Relaxed structures from a DFT study of a free-standing (001) film of 2 cation layers cut from polar orthorhombic (Pca21) HfO2; polar axis c, 1×2 cell, with 1 × (O²⁻ added on the positive face and O²⁻ taken off on the negative face) per 52 Å² cell, faces named by its polarization as cut

They can include metastable forms, forms that only their symmetry keeps from distorting, and reference structures, such as a clean host or a free molecule. Many lattices were held, and may come from another functional. Learned potentials proposed many of the starting structures, and made any amorphous part.

A film (8 Hf and 16 O atoms), relaxed in r2SCAN+rVV10:
24
Lattice="5.0147 0 0 0 10.4495 0 0 0 19.3" pbc="T T F"
O 2.644 8.591 6.995
O 2.893 1.264 7.09
O 0.099 6.421 7.353
Hf 1.903 10.135 7.913
O 0.236 3.496 8.103
O 0.031 9.592 8.084
Hf 4.023 7.865 8.15
Hf 3.65 2.379 8.486
Hf 0.91 5.309 8.707
O 2.669 6.293 8.895
O 2.149 1.125 9.495
O 2.588 3.842 9.568
O 2.58 9.063 9.649
O 4.97 6.87 9.935
O 4.575 1.594 10.102
Hf 1.221 2.586 10.611
Hf 3.512 5.542 10.577
O 0.208 4.42 10.669
Hf 3.286 0.151 11.102
Hf 1.391 8.226 11.122
O 4.907 9.47 11.209
O 2.332 6.474 11.744
O 2.341 1.843 11.964
O 2.362 9.372 12.305

A film (8 Hf and 16 O atoms), relaxed in r2SCAN+rVV10:
24
Lattice="5.0147 0 0 0 10.4495 0 0 0 19.3" pbc="T T F"
O 0.095 0.661 7.009
O 2.736 8.934 7.115
O 4.762 6.322 7.649
Hf 1.534 10.142 8.046
Hf 4.226 1.994 8.064
O 0.368 3.555 8.206
Hf 3.78 7.848 8.415
O 2.329 1.554 8.571
Hf 0.779 5.386 9.036
O 0.359 8.886 8.955
O 2.321 6.734 9.392
O 2.531 4.206 9.626
O 2.727 9.42 9.739
O 4.876 1.288 9.776
Hf 1.364 2.62 10.215
O 4.753 6.797 10.278
O 0.097 4.233 10.746
Hf 3.378 5.506 10.922
Hf 1.427 8.202 11.012
Hf 3.536 10.446 11.291
O 2.499 1.775 11.514
O 0.215 9.601 11.615
O 2.075 6.425 11.961
O 2.634 9.1 12.291

A film (8 Hf and 16 O atoms), relaxed in r2SCAN+rVV10:
24
Lattice="5.0147 0 0 0 10.4495 0 0 0 18.4" pbc="T T F"
O 2.377 1.188 7.002
O 2.376 4.034 7.002
O 0.131 6.413 7.002
O 0.13 9.259 7.002
Hf 1.254 5.224 8.04
Hf 1.254 10.448 8.039
Hf 3.171 2.611 8.108
Hf 4.351 7.836 8.108
O 4.795 1.326 8.744
O 4.794 3.896 8.744
O 2.728 6.551 8.744
O 2.727 9.121 8.744
O 2.288 1.326 9.656
O 2.287 3.896 9.656
O 0.22 6.551 9.656
O 0.22 9.121 9.656
Hf 0.664 2.611 10.292
Hf 1.844 7.836 10.292
Hf 3.761 5.223 10.361
Hf 3.761 10.448 10.361
O 4.884 1.188 11.398
O 4.884 4.034 11.398
O 2.639 6.413 11.398
O 2.638 9.259 11.398

A film (8 Hf and 16 O atoms), relaxed in r2SCAN+rVV10:
24
Lattice="5.0147 0 0 0 10.4495 0 0 0 19.4" pbc="T T F"
O 4.669 1.2 6.979
O 4.887 8.73 7.068
O 2.475 6.46 7.328
Hf 3.938 2.518 8.15
Hf 0.606 10.242 8.077
O 0.541 3.705 8.189
Hf 3.639 7.821 8.264
Hf 1.492 5.455 8.645
O 2.227 1.4 8.699
O 2.303 9.316 8.691
O 4.796 6.349 9.072
O 2.885 4.055 9.466
O 4.675 9.355 9.602
O 4.734 1.504 9.676
O 2.436 6.783 9.991
Hf 1.374 2.702 10.187
Hf 3.104 0.022 10.277
Hf 4.006 5.552 10.935
O 0.511 4.301 10.958
O 2.409 1.6 11.349
O 4.931 7.125 11.704
O 2.49 9.248 11.658
Hf 1.802 7.421 11.793
O 2.728 5.816 12.421

A film (8 Hf and 16 O atoms), relaxed in r2SCAN+rVV10:
24
Lattice="5.0147 0 0 0 10.4495 0 0 0 19.4" pbc="T T F"
O 4.661 1.189 6.978
O 4.881 8.719 7.063
O 2.465 6.449 7.334
Hf 3.937 2.515 8.146
Hf 0.6 10.229 8.069
O 0.544 3.695 8.173
Hf 3.628 7.812 8.259
O 2.223 1.395 8.699
Hf 1.484 5.442 8.654
O 2.299 9.312 8.689
O 4.791 6.35 9.067
O 2.893 4.046 9.459
O 4.671 9.355 9.597
O 4.726 1.51 9.681
O 2.437 6.78 9.993
Hf 1.375 2.695 10.18
Hf 3.1 0.018 10.274
O 0.539 4.332 10.912
Hf 4.007 5.555 10.928
O 2.402 1.595 11.35
O 4.93 7.126 11.703
O 2.488 9.244 11.656
Hf 1.802 7.417 11.795
O 2.733 5.814 12.422
